Mg3Zn3S4Se2 (#156) | PET-MAD-S 1.6 (machine-learned potential) | elastic stiffness c44: 20.05 GPa | VRH Poisson's ratio: 0.326 | isotropic aggregate VP: 5.194 km/s | polycrystalline transverse sound velocity: 2.639 km/s | elastic Debye temperature θD: 313.2 K